First-principles data

crystal; system; theory; remark; result
the reaction RuF4* → RuF3* + F* on Ru(0001); -; optB88-vdW//rev-vdW-DF2; the same calculation in rev-vdW-DF2 missed its lab check; E_TS − E_IS, with the adsorbed reactant as initial state 0.25 eV
bond scission in adsorbed AlH2(N(CH3)2) yielding the adsorbates AlH2 and N(CH3)2 on the Mo(110) facet; -; r2SCAN+rVV10//rev-vdW-DF2; the same calculation in rev-vdW-DF2 missed its lab check; "E_TS − E_IS, with the adsorbed reactant as initial state 0.53 eV; E_TS − E(gas-phase reactant) -3.05 eV"
surface reaction H2O_ads → OH_ads + H_ads on single-crystal Rh(211); -; RPBE//rev-vdW-DF2; -; "E_TS − E_IS, with the adsorbed reactant as initial state 0.86 eV; E_TS − E(gas-phase reactant) 0.63 eV"
elementary step Ta(CH3)3Cl(ad) → Ta(CH3)2Cl(ad) + CH3(ad) on ε-TaN(10-11) terminated by N atoms; -; r2SCAN+rVV10//rev-vdW-DF2; the same calculation in rev-vdW-DF2 missed its lab check; E_TS − E_IS, with the adsorbed reactant as initial state 0.50 eV
reaction MeCpH* → (MeCp)* + H* on Ir(211); MeCpH: 1-methylcyclopentadiene; RPBE//rev-vdW-DF2; -; "E_TS − E_IS, with the adsorbed reactant as initial state 0.79 eV; E_TS − E(gas-phase reactant) -1.14 eV"
dissociation of adsorbed Al(C2H5)Cl2 into adsorbed AlCl2 and C2H5 on the Al-terminated Al3Ti(110) surface; -; RPBE//rev-vdW-DF2; -; "E_TS − E_IS, with the adsorbed reactant as initial state 0.45 eV; E_TS − E(gas-phase reactant) -0.41 eV"
SiClCH3* dissociation to SiCH3* + Cl* over the Ru/Si-terminated CsCl-type RuSi(110) slab; -; optB88-vdW//rev-vdW-DF2; "the same calculation in rev-vdW-DF2 missed its lab check; the top lies below the separated reactants or products"; E_TS − E_IS, with the adsorbed reactant as initial state 0.51 eV
CH2CCH(ads) → CHCCH(ads) + H(ads) on Si-terminated IrSi(011) (axes b < a < c); -; optB88-vdW//rev-vdW-DF2; the same calculation in rev-vdW-DF2 missed its lab check; E_TS − E_IS, with the adsorbed reactant as initial state 1.13 eV
CH3CH(a) → CH3C(a) + H(a) step on the C49-TiSi2(021) slab terminated by Si (bulk cell with a < c < b); -; RPBE//rev-vdW-DF2; -; E_TS − E_IS, with the adsorbed reactant as initial state 0.79 eV
HCN(ads) → CN(ads) + H(ads) on Si-terminated NiSi2(111); -; rev-vdW-DF2; this method missed its lab check; "E_TS − E_IS, with the adsorbed reactant as initial state 0.82 eV; E_TS − E(gas-phase reactant) -0.02 eV"
reaction Cu(hfac)2* → Cu(hfac)* + hfac* on Al-terminated θ-CuAl2(001) precovered with 1.1 hfac per nm²; 1.83 nm² cell, hfac: hexafluoroacetylacetonate; r2SCAN+rVV10//rev-vdW-DF2; "the same calculation in rev-vdW-DF2 missed its lab check on clean surfaces' barriers; the surface itself rearranges; the layer rearranges into a higher form than its reference, and a lower one may exist; only an estimate, as no saddle converged"; E_TS − E_IS, with the adsorbed reactant as initial state 0.07 eV
CH3CH(ads) → CH2CH(ads) + H(ads) on Si-terminated Mo3Si(110); -; r2SCAN+rVV10//rev-vdW-DF2; the same calculation in rev-vdW-DF2 missed its lab check; E_TS − E_IS, with the adsorbed reactant as initial state 0.56 eV
F loss from MoF4* to give MoF3* and F* on the Si-terminated (10-11) facet of hexagonal-phase MoSi2; -; r2SCAN+rVV10//rev-vdW-DF2; "the same calculation in rev-vdW-DF2 missed its lab check; the surface itself rearranges"; E_TS − E_IS, with the adsorbed reactant as initial state 0.39 eV
decomposition of adsorbed Mo(NH3)F2 to adsorbed MoF2 and NH3 over the Mo/N-terminated (001) surface of β-Mo2N; -; optB88-vdW//rev-vdW-DF2; the same calculation in rev-vdW-DF2 missed its lab check; E_TS − E_IS, with the adsorbed reactant as initial state 0.70 eV
reaction acac* → CH3C(CH)O* + CH3CO* on Al/Co-terminated CoAl(110); acac: acetylacetonate; optB88-vdW//rev-vdW-DF2; the same calculation in rev-vdW-DF2 missed its lab check; E_TS − E_IS, with the adsorbed reactant as initial state 0.61 eV
surface reaction HCOO_ads → HCO_ads + O_ads on single-crystal Ni(111); -; rev-vdW-DF2; this method missed its lab check; E_TS − E_IS, with the adsorbed reactant as initial state 1.04 eV